DFT results

With DFT (PBEsol), we obtain for SnPb₂SSe₂ (space group No. 44) a Hill shear modulus of 30.43 GPa, an E_VRH of 77.32 GPa, a VRH Poisson's ratio of 0.270, a vL (polycrystal) of 3.594 km s⁻¹, a transverse sound velocity vt of the polycrystalline aggregate of 2.017 km s⁻¹ and a Debye temperature ΘD from the average sound velocity of 223.4 K.
Calculations on ordered In₀.₃₇₅Ga₀.₆₂₅Sb (space group No. 156) with PET-OMat-S (machine-learned potential) yield a Hill shear modulus of 21.58 GPa, an E_VRH of 54.78 GPa, a C11 of 69.25 GPa, a C12 of 28.16 GPa, a C13 of 19.45 GPa and a C33 of 83.73 GPa.
With PET-OMat-S (machine-learned potential), we obtain for HgLiN (space group No. 160) a Hill shear modulus of 9.25 GPa, an E_VRH of 25.49 GPa, a C11 of 59.76 GPa, a C12 of 28.77 GPa, a C13 of 16.80 GPa and a C33 of 70.87 GPa.
Calculations on Al₂Zn₄Ag (space group No. 12) with PET-OMAD-S (machine-learned potential) yield a Hill shear modulus of 18.76 GPa, an E_VRH of 51.96 GPa, a VRH Poisson's ratio of 0.385, a vL (polycrystal) of 3.955 km s⁻¹, a transverse sound velocity vt of the polycrystalline aggregate of 1.711 km s⁻¹ and a Debye temperature ΘD from the average sound velocity of 230.0 K.
With MACE-MPA-0 (machine-learned potential), we obtain for Al₃Mo₈B (space group No. 89) a Hill shear modulus of 88.44 GPa, an E_VRH of 239.5 GPa, a C11 of 415.5 GPa, a C12 of 220.5 GPa, a C13 of 224.6 GPa and a C33 of 316.3 GPa.
Calculations on GaSc₃O (space group No. 194) with DFT (PBEsol) yield a Hill shear modulus of 65.26 GPa, an E_VRH of 160.1 GPa, a C11 of 196.7 GPa, a C12 of 50.26 GPa, a C13 of 45.52 GPa and a C33 of 201.4 GPa.
Calculations on SnAlSr (space group No. 187) with PET-OMat-S (machine-learned potential) yield a Hill shear modulus of 27.03 GPa, an E_VRH of 66.67 GPa, a C11 of 106.6 GPa, a C12 of 52.32 GPa, a C13 of 6.62 GPa and a C33 of 62.05 GPa.
With DFT (PBEsol), we obtain for Ni₆SiAs (space group No. 123) a Hill shear modulus of 96.49 GPa, an E_VRH of 253.3 GPa, a C11 of 330.7 GPa, a C12 of 173.8 GPa, a C13 of 171.8 GPa and a C33 of 328.5 GPa.
With PET-MAD-S 1.6 (machine-learned potential), we obtain for GaIn₅P₂Sb₄ (space group No. 8) a Hill shear modulus of 23.90 GPa, an E_VRH of 61.73 GPa, a max. Γ phonon freq. (computed cell) of 309.5 cm-1, a VRH Poisson's ratio of 0.291, a theoretical Vickers hardness (Hv, empirical model) of 3.609 GPa and a vL (polycrystal) of 3.877 km s⁻¹.
Calculations on Zn4SSe2Te (space group Pmm2) with MACE-MPA-0 (machine-learned potential) yield a Hill shear modulus of 23.36 GPa, an E_VRH of 61.17 GPa, a VRH Poisson's ratio of 0.309, a vL (polycrystal) of 4.133 km s⁻¹, a transverse sound velocity vt of the polycrystalline aggregate of 2.172 km s⁻¹ and a Debye temperature ΘD from the average sound velocity of 249.8 K.
With DFT (PBEsol), we obtain for Sr2LaNbO6 (space group R-3) a Hill shear modulus of 47.28 GPa, an E_VRH of 126.0 GPa, a C11 of 227.3 GPa, a C12 of 111.5 GPa and a C13 of 71.47 GPa.
With MACE-MPA-0 (machine-learned potential), we obtain for Pb₆SiO₈ (space group No. 216) a Hill shear modulus of 16.99 GPa, an E_VRH of 43.39 GPa, a C11 of 48.46 GPa, a C12 of 24.49 GPa, a C44 of 21.46 GPa and a VRH Poisson's ratio of 0.277.
Calculations on PdMoHf₄ (space group No. 123) with MACE-MPA-0 (machine-learned potential) yield a Hill shear modulus of 41.41 GPa, an E_VRH of 112.5 GPa, a C11 of 177.6 GPa, a C12 of 93.85 GPa, a C13 of 116.1 GPa and a C33 of 192.4 GPa.
Calculations on LaSi₄Ge (space group No. 8) with PET-OMAD-S (machine-learned potential) yield a Hill shear modulus of 50.96 GPa, an E_VRH of 127.8 GPa, a max. Γ phonon freq. (computed cell) of 388.1 cm-1, a mixing enthalpy with respect to Immm LaGe₅ and Immm LaSi₅ of 8.418 meV per atom, a VRH Poisson's ratio of 0.254 and a vL (polycrystal) of 5.612 km s⁻¹.
With PET-OMAD-S (machine-learned potential), we obtain for Ti₄TaC₅ (space group No. 87) a Hill shear modulus of 169.8 GPa, an E_VRH of 417.7 GPa, a C11 of 523.9 GPa, a C12 of 139.1 GPa, a C13 of 108.5 GPa and a C33 of 563.7 GPa.
With DFT (PBEsol), we obtain for TaNa₃SSe₃ (space group No. 160) a Hill shear modulus of 3.33 GPa, an E_VRH of 8.75 GPa, a C11 of 11.80 GPa, a C12 of 4.36 GPa and a C13 of 7.09 GPa.
Calculations on Tl3InP2Bi2 (space group C2) with MACE-MPA-0 (machine-learned potential) yield a Hill shear modulus of 10.53 GPa, an E_VRH of 28.87 GPa, a max. Γ phonon freq. (computed cell) of 271.6 cm-1, a mixing enthalpy with respect to I-42d In₂PBi and I-42d Tl₂PBi of -6.845 meV per atom, a VRH Poisson's ratio of 0.371 and a vL (polycrystal) of 2.628 km s⁻¹.
With PET-OMAD-S (machine-learned potential), we obtain for In₂CdTe₂Se₂ (space group No. 5) a Hill shear modulus of 14.76 GPa, an E_VRH of 37.38 GPa, a max. Γ phonon freq. (computed cell) of 196.0 cm-1, a VRH Poisson's ratio of 0.266, a vL (polycrystal) of 2.852 km s⁻¹ and a transverse sound velocity vt of the polycrystalline aggregate of 1.610 km s⁻¹.
Calculations on Ti2CuAs4 (space group P-4m2) with MACE-MPA-0 (machine-learned potential) yield a Hill shear modulus of 48.74 GPa, an E_VRH of 126.4 GPa, a C11 of 171.8 GPa, a C12 of 80.02 GPa, a C13 of 78.48 GPa and a C33 of 125.7 GPa.
With SevenNet-l3i5+D3(BJ) (machine-learned potential), we obtain for CsGeF₃ (space group No. 11) a Hill shear modulus of 6.84 GPa, an E_VRH of 17.61 GPa, a max. Γ phonon freq. (computed cell) of 474.0 cm-1, a VRH Poisson's ratio of 0.288, a vL (polycrystal) of 2.448 km s⁻¹ and a transverse sound velocity vt of the polycrystalline aggregate of 1.336 km s⁻¹.
With PET-OMat-S (machine-learned potential), we obtain for ordered In₀.₇₅Ga₀.₂₅As₀.₂₅Sb₀.₇₅ (space group No. 160) a Hill shear modulus of 19.72 GPa, an E_VRH of 50.69 GPa, a C11 of 70.03 GPa, a C12 of 26.77 GPa, a C13 of 21.15 GPa and a C33 of 75.48 GPa.
With GFN1-xTB (tight binding), we obtain for ordered GaP₀.₈Sb₀.₂ (space group No. 160) a Hill shear modulus of 29.32 GPa, an E_VRH of 76.59 GPa, a C11 of 107.6 GPa, a C12 of 51.66 GPa, a C13 of 36.00 GPa and a C33 of 130.1 GPa.
Calculations on VMoSi4 (space group C2/m) with PET-OMAD-S (machine-learned potential) yield a Hill shear modulus of 148.5 GPa, an E_VRH of 352.7 GPa, a VRH Poisson's ratio of 0.187, a vL (polycrystal) of 8.331 km s⁻¹, a transverse sound velocity vt of the polycrystalline aggregate of 5.167 km s⁻¹ and a Debye temperature ΘD from the average sound velocity of 723.2 K.
Calculations on HfCuZn (space group Immm) with PET-OMAD-S (machine-learned potential) yield a Hill shear modulus of 47.71 GPa, an E_VRH of 126.0 GPa, a VRH Poisson's ratio of 0.321, a vL (polycrystal) of 4.022 km s⁻¹, a transverse sound velocity vt of the polycrystalline aggregate of 2.067 km s⁻¹ and a Debye temperature ΘD from the average sound velocity of 278.0 K.
Calculations on MoTi₃Si₂ (space group No. 65) with SevenNet-l3i5 (machine-learned potential) yield a Hill shear modulus of 37.43 GPa, an E_VRH of 103.1 GPa, a VRH Poisson's ratio of 0.377, a vL (polycrystal) of 5.907 km s⁻¹, a transverse sound velocity vt of the polycrystalline aggregate of 2.627 km s⁻¹ and a Debye temperature ΘD from the average sound velocity of 357.2 K.
Calculations on In₂CO (space group No. 166) with MACE-MPA-0 (machine-learned potential) yield a Hill shear modulus of 26.30 GPa, an E_VRH of 73.31 GPa, a C11 of 159.8 GPa, a C12 of 92.51 GPa, a C13 of 78.78 GPa and a C33 of 219.6 GPa.
With PET-OMAD-S (machine-learned potential), we obtain for CdBe2STe2 (space group C222) a Hill shear modulus of 29.22 GPa, an E_VRH of 75.93 GPa, a VRH Poisson's ratio of 0.299, a vL (polycrystal) of 4.269 km s⁻¹, a transverse sound velocity vt of the polycrystalline aggregate of 2.284 km s⁻¹ and a Debye temperature ΘD from the average sound velocity of 276.9 K.
Calculations on ordered In₀.₈Ga₀.₂Sb (space group No. 44) with DFT (PBEsol) yield a Hill shear modulus of 22.17 GPa, an E_VRH of 56.97 GPa, a VRH Poisson's ratio of 0.285, a theoretical Vickers hardness (Hv, empirical model) of 3.347 GPa, a vL (polycrystal) of 3.606 km s⁻¹ and a transverse sound velocity vt of the polycrystalline aggregate of 1.978 km s⁻¹.
Calculations on CdLiP (space group No. 166) with DFT (PBEsol) yield a Hill shear modulus of 34.11 GPa, an E_VRH of 84.45 GPa, a C11 of 113.3 GPa, a C12 of 32.69 GPa and a C13 of 26.79 GPa.
With MACE-MPA-0 (machine-learned potential), we obtain for AlIn₆As₆Sb (space group No. 160) a Hill shear modulus of 20.05 GPa, an E_VRH of 53.10 GPa, a C11 of 82.92 GPa, a C12 of 36.54 GPa, a C13 of 30.68 GPa and a C33 of 91.22 GPa.
Calculations on Mg₆SeSTe₄ (space group No. 12) with PET-OMAD-S (machine-learned potential) yield a Hill shear modulus of 32.47 GPa, an E_VRH of 80.98 GPa, a VRH Poisson's ratio of 0.247, a vL (polycrystal) of 4.607 km s⁻¹, a transverse sound velocity vt of the polycrystalline aggregate of 2.670 km s⁻¹ and a Debye temperature ΘD from the average sound velocity of 308.8 K.
Calculations on LaIrPt (space group Imma) with SevenNet-l3i5 (machine-learned potential) yield a Hill shear modulus of 45.63 GPa, an E_VRH of 124.6 GPa, a VRH Poisson's ratio of 0.365, a vL (polycrystal) of 3.818 km s⁻¹, a transverse sound velocity vt of the polycrystalline aggregate of 1.758 km s⁻¹ and a Debye temperature ΘD from the average sound velocity of 218.2 K.